Within r²SCAN+rVV10, strontium metaniobate (Pm-3, no. 200) is found to have a formation energy of -3.09 eV/atom.

Within r²SCAN, Ba3Ag11 (Immm, no. 71) is found to have a formation energy of -0.18 eV/atom.

Within r²SCAN, Sc4SeS5 (C2/m) is found to have a formation energy of -2.07 eV/atom.

Within HSE, BaSn(AsO4)2 (C2/m, no. 12) is found to have a formation energy of -1.80 eV/atom.